Computed values

triclinic In6As5Sb [P-1], neutral lithium at an interstitial site, 24-atom cell, μ_i = μ_i(pure element) / PET-OMat-S (machine-learned potential) / E_f: -0.66 eV
BaGaAlTe4, (100)-oriented film, roughly 8 angstroms thick, using the ordered phase's crystallographic axes, outermost tellurium atoms replaced by selenium / DFT (LDA) / E_vac − E_CBM: 3.76 eV
orthorhombic MgZn2O3 [C222_1], magnesium-site calcium, sublattice concentration 1/8 / DFT-r2SCAN / length of lattice vector a: 4.557 Å / unit cell dimension b: 13.76 Å / c: 4.589 Å / average distance from the impurity site to the 4 nearest atoms: 2.195 Å / per-atom volume change ΔV/V_0: 1.579 %
(110)-oriented tetragonal Y5ScCu4 surface [P4/mmm], t_film = 7.3 Å / DFT-r2SCAN / mean nearest-neighbour distance: 2.932 Å / separation of the film's two opposite outermost atomic planes: 4.959 Å / separation of the closest pair of atoms: 2.813 Å
Mg3RhAg2 [P4/mmm], Mn substituting for Mg (13-fold site), 1 in 12 / PET-OMat-S (machine-learned potential) / ΔE_sub: 0.80 eV
Al6C3N2 [R-3m], F substituting for N, 1 in 8 / DFT-HSE06 / ΔE_sub: 0.15 eV
tetragonal Mg5PdAl [P4/mmm] / DFT (LDA) / average DOS within approximately ±0.4 eV of the Fermi level: 0.363 states/eV per atom
V4Fe4Ir5 [I4/m], (100) surface, 9.4 Å film / SevenNet-l3i5 (machine-learned potential) / surface energy: 2.67 J/m²
(10-10)-oriented rhombohedral AgCuF6 surface [R-3], t_film = 6.1 Å / DFT-HSE06 / E_vac − E_CBM: 8.51 eV
rhombohedral ScMo2Fe9 [R-3m], neutral scandium-on-molybdenum antisite, 36-atom cell, μ_i = μ_i(pure element) / SevenNet-l3i5 (machine-learned potential) / E_f: -0.98 eV
tetragonal ZnGa2Se4 (zinc gallium selenide) [P-42m], zinc-site cadmium, 25% Cd-doped / DFT-HSE06 / theoretical max. energy gap near E_F: 2.085 eV / theoretical occupied-unoccupied gap: 2.085 eV [experimental value: undoped ZnGa2Se4 (phase not stated): band gap = 2.2 eV (298 K, approximate value)]
(100)-oriented tetragonal Cs5HBr4 surface [I4/mmm], t_film = 10.1 Å / PET-OMat-S (machine-learned potential) / surface energy: 0.14 J/m²